| Formula | System | Theory | Remark | Result |
|---|---|---|---|---|
| bare (10-10) surface of AlN | ordered monolayer of the thiol C11H24S (R-SH → RS* + H*, R = undecyl, H* on a surface anion), 4.32 molecules/nm², 2 per cell | rev-vdW-DF2 | - | N_gauche in the tails 0 per cell; average number of molecule–surface bonds 1.5 per molecule; mean molecule–substrate sulfur–aluminum bond distance 2.40 Å |
| the reactant complex of the gas-phase ligand exchange TiHBr3 + AlH3 → TiH2Br2 + AlH2Br | singlet | ωB97M-V//ωB97X-D3(BJ) | not checked against measurements | H_rel (298 K, separated reactants as zero) -116.1 kJ mol⁻¹ |
| short-circuited Ru(0001)/Pca2_1-HfO2(111)/Ru(0001) heterostructure | 6 cation planes thick, hcp Ru strained to fit the film, abrupt single-domain model, polarization counted from cubic fluorite, with 1/2 N added for each outermost cation at its top interface, polarized away from the top interface, at the interface that the polarization points away from | r2SCAN+rVV10 | not checked against measurements | interfacial Hf–Ru contact density (Hf in the film, Ru in the electrode) 26.7 per nm²; smallest interatomic separation between film-side Hf and electrode-side Ru 3.06 Å; avg. contact length, film Hf to electrode Ru 3.52 Å |
| amorphous mixed oxide of indium, gallium and zinc in the atomic proportions 2:1:3 | Zn atom (bonded to 4 O; to 5 O without the defect; 2.43 Å from the defect) at an O vacancy holding one H (charge -1; as H on metal; the missing O was bonded to 1 In and 3 Zn; nearest metals Zn at 2.0 Å, Zn at 2.2 Å, In at 2.2 Å, Zn at 2.4 Å and Zn at 3.2 Å) | HSE06 on r2SCAN geometries | such values missed their lab check; a learned potential made the glass; it may ionize in a larger cell; metals trap two of the electrons, and in HSE06 such forms are almost never as stable as charge +1 | C_Q(⁶⁷Zn) 44.6 MHz |